First-principles data

Calculations on Zr6InSb in Pm-3 with PET-OMAD-S (machine-learned potential) yield a mean atomic volume of 21.5 Å3/atom.